DFT results

Calculations on an O vacancy near the Al2O3/In-terminated InP(001) interface (4.6 Å into the amorphous Al2O3 from interface 1, the upper cation-terminated (001) face of InP against Al2O3, at a site bonded to 3 Al) with HSE06 hybrid DFT (remark: one site in one model; one charge is only metastable; a charge may be bound only by the small cell; a lower structure may be missing; this method missed its lab check; includes rebonding) yield a defect level above the InP VBM for a change of charge from +1 to +2 with atoms frozen in the initial-state geometry of 0.36 eV, an E(q = +2, geometry of q = +1) − E(q = +2, relaxed geometry) of 2.46 eV and a mass-weighted displacement ΔQ between charge states +2 and +1 of 9.8 amu^½ Å.